DFT results

Q: What does HSE give for MoZn8 intermetallic (I4/mmm)?
A: The density of states within about 0.2 eV of the Fermi level is 0.277 states/eV per atom.

Task: estimate the HSE result for CdHg2TeSSe (P21).
Answer: calculated band gap 0.70 eV

Q: What does optB88-vdW give for the platinum palladium selenide PtPdSe4 (P2_1/c) (+1.5% (001) biaxial strain)?
A: The energy relative to the unstrained cell is 3.809 meV/atom and the mean in-plane stress, positive in tension is 1.375 GPa.

Q: What does HISS give for Y6Ge3Se2S (C2/m)?
A: The calculated band gap is 0.00 eV.